Simulation summary

GGA-PBEsol gives Pb2P2S7 in C2 (-0.5% uniaxial strain along [001]) a longest distance from P to its first shell of neighbours of 2.151 Å and a mean transverse strain of 0.254 %.

HSE06@PBE gives Ga3InSe2Te2 in P3m1, no. 156 ((0001)-plane biaxial strain: -0.8%) a theoretical band gap of 1.05 eV.

MACE-MPA-0 (machine-learned potential) predicts that HfZn3 in I4/mmm, no. 139 has a volume of 16.5 Å³ per atom.

GGA-PBE predicts that tetragonal S2Si in I-42d, no. 122 (uniaxial ε_[100] = -4.5%, ε⊥ = 0) has an energy relative to the unstrained cell of 8.043 meV/atom and a uniaxial stress, positive in tension of -2.619 GPa.

PET-OMat-S (machine-learned potential) predicts that HfTaSiGe in Pmn21 has a lowest optical phonon at the zone centre (negative if imaginary) of 71.44 cm⁻¹.

BLYP predicts that CoGeNi3Si3 in Pm, no. 6 has a density of states within about 0.2 eV of the Fermi level of 0.341 states/eV per atom.

PET-OMat-S+D3(BJ) (machine-learned potential) gives Ga3PAs2 in Cc (+0.75% biaxial strain in the (010) plane) a volume of 22.2 Å³ per atom.

LDA gives D019 SnTi3 (at 12 gigapascals) a density of states within about 0.2 eV of the Fermi level of 0.965 states/eV per atom.